Q: What does DFT-r2SCAN give for Cr₃Cu₂SbS₈ (space group R3̄m, no. 166)?
A: The compression modulus is 93 GPa.

Task: estimate the DFT-r2SCAN result for olivine MgLiAsO₄.
Answer: stiffness coefficient c44 44.7 GPa, stiffness coefficient c55 58.3 GPa and stiffness coefficient c66 57.6 GPa

Task: estimate the r2SCAN+rVV10 result for Cd₂P₂Se₆ (space group C2/m, no. 12).
Answer: CB effective mass m_n* within the layers 0.17 mₑ, electron effective mass for density of states calculations 0.26 mₑ, effective density of states for electrons at T = 300 K 3.3e+18 per cm³, energy separation between the two lowest conduction bands 0.87 eV, effective mass of holes 0.76 mₑ and in-plane hole effective mass m*_h,∥ 0.55 mₑ

Q: What does r2SCAN+rVV10 shifted to the HSE06 gap give for C₁₆H₁₃NO₃S (space group P1̄, no. 2)?
A: The threshold energy for direct absorption of 1 per micrometer is 4.05 eV, the theoretical offset of the absorption onset above the band gap is 0.07 eV, the threshold energy for direct absorption of 10 per micrometer is 4.15 eV, the α at 589 nm (direct transitions only) is 0.00 per μm and the limiting efficiency of a 0.5-micrometre-thick solar cell based on the direct absorption spectrum is 0.0 %.

Q: What does DFT-r2SCAN give for Fe₃Mg₂Ge₄ (space group Fmmm, no. 69)?
A: The ρλ along the worst axis is 53.2 ×10⁻¹⁶ Ω m².

Q: What does r2SCAN+rVV10 shifted to the HSE06 gap give for LiRb₂PS₄ (space group Fddd, no. 70)?
A: The a-axis refractive index at 589 nm is 1.98, the RI at 589 nm (along b) is 1.96 and the refractive index n_c at 589 nm is 1.95.

Task: estimate the r2SCAN+rVV10 result for Li2ScNpTe4 (space group P2/m).
Answer: nearest-neighbour bond length d(Li–Te) 2.95 Å, nearest-neighbour bond length d(Sc–Te) 2.96 Å and nearest-neighbour bond length d(Np–Te) 3.11 Å

Task: estimate the DFT-r2SCAN result for Zn₃Au₄Y (space group R3̄m, no. 166).
Answer: small-sphere absorption in water over the 400–700 nm range 19 μm²/μm³ and small-sphere absorption in water over the 700–1350 nm range 2.8 μm²/μm³